Compound & Space group & Functional & Shear elastic modulus [GPa] & Young's modulus [GPa] \\
\hline
trigonal Hf$_4$CN$_3$ & P3m1, trigonal & DFT (PBEsol) & 185 & 452 \\
tetragonal InGeTe$_2$ & P4/mmm, tetragonal & DFT (r2SCAN) & 22 & 57 \\
RbWSbO6 & Ima2 & DFT (r2SCAN) & 73 & 178 \\
orthorhombic Hf$_4$Be$_2$GeSiTe$_2$ & Pmm2, orthorhombic & r2SCAN+rVV10 & 92 & 223 \\
monoclinic Na$_2$InAlSn$_4$ & P2$_1$, monoclinic & r2SCAN+rVV10 & 23 & 58 \\
NiPtO3 & Pna21 & r2SCAN+U & 107 & 278 \\
trigonal IrGe$_4$ & P3$_1$21, trigonal & DFT (r2SCAN) & 69 & 174 \\
rocksaline MgMoN$_2$ & - & r2SCAN+rVV10 & 206 & 493 \\
MgIn3SnP5 & C2221 & r2SCAN+rVV10 & 32 & 83 \\
CuGaGe2P4 & Pc & r2SCAN+rVV10 & 60 & 149 \\
monoclinic ZrSnO$_4$ & P2/c, monoclinic & DFT (r2SCAN) & 79 & 206 \\
BaB6O10 & P21 & DFT (r2SCAN) & 140 & 332 \\